Task: estimate the r2SCAN on HSE06 geometries result for a Ge_Y-N_O pair in cubic yttrium(III) oxide (space group No. 206) (charge +1, spin 1/2, on the Y site with 6 O at a mean 2.28 Å, about C1 symmetry, nucleus: Y with 5 O at 2.18 to 2.34 Å and 1 N at 2.61 Å, 2.61 Å from the atom with the most spin) (remark: the isotropic part lacks core polarization).
Answer: A_iso(⁸⁹Y) -2.47 MHz and axial component b of the ⁸⁹Y hyperfine tensor (where A∥ = a + 2b) -2.68 MHz